First-principles data

BaCaRuAlO6 [F-43m, #216]; r2SCAN (remark: not the ground state; doubtful: the cell and its end members may not have kept one structure); energy relative to the composition-weighted average of Ba2RuAlO6 and Ca2RuAlO6 in their Fm-3m forms: 24.40 meV per atom